PBE gives a (111)-oriented cubic nickel disilicide surface [Fm3̄m] (d_slab = 9.3 Å) a density of states at the Fermi level of 0.356 states/eV per atom. Stillinger-Weber (force field) predicts that Cd6ZnHg3Se2Te8 [C2] has a volume of 32 Å³ per atom. PBEsol predicts that a neutral Sn interstitial in Sn4As3 [R-3m] (28-atom cell, Sn-rich) (remark: doubtful) has a defect formation energy of 1.7 eV. PBEsol predicts that the neutral Ge self-interstitial (Geᵢ) in β-trigermanium tetranitride (simulation box of 42 atoms) has a largest shift of a host atom of 0.053 Å. PBE gives a (001)-oriented monoclinic Ta₃Ge₂Si₄ surface [C2] (d_slab = 13.3 Å) a work function of 4.3 eV. LDA gives a 2D sheet of orthorhombic CdSn₅O₆ [Pmm2] (layer number N = 1) a theoretical band gap of 1.6 eV. PBEsol gives a (101)-oriented tetragonal vanadium diantimonide surface [I4/mcm] (d_slab = 4.2 Å) a work function of 4.2 eV. PBE gives cubic LaAu₂Sn [Fm3̄m] a lattice constant a of 7.264 Å, a density of 11.29 g/cm³, a mean distance to the nearest neighbour of 3.145 Å and a shortest distance between two atoms of 3.145 Å. LDA gives an Y dopant on a Sc site (Y_Sc) in hexagonal scandium monotelluride [P6₃/mmc] (6.25% Y-doped) a density of states within about 0.4 eV of the Fermi level of 0.546 states/eV per atom. LDA gives the (010) surface of CoNiSi2 [Pmc21] (11.5 Å film) (remark: doubtful: it includes the strain energy of another functional's geometry) a surface energy of 3.7 J/m². r²SCAN predicts that trigonal SnSi₂CGe₂ [P3m1] has a lattice constant a of 3.800 Å, a lattice constant c of 9.340 Å, a density of 4.723 g/cm³, a mean distance to the nearest neighbour of 2.191 Å and a shortest distance between two atoms of 1.891 Å. PBEsol gives a 2D sheet of ordered NbWTe₁.₅Se₂.₅ an energy of mixing from NbWSe4 and NbWTe4 as such sheets of 6.327 meV/atom.